Computed values

According to r²SCAN+rVV10, the reaction O-H* + Hf(NMe2)4 → O-Hf(NMe2)3* + HNMe2 (first ligand exchange) on hydroxylated wurtzite ZnO(101̄0) with 3.0 terminal OH, 3.0 bridging OH and 3.0 H₂O per nm² (1.34 nm² cell) has a bond distance of the new Hf-O bond in the product state of 2.27 Å.